DFT results

When (H3O)CoBr3 in #173 is calculated with r²SCAN, the volume is 18.3 Å³/atom.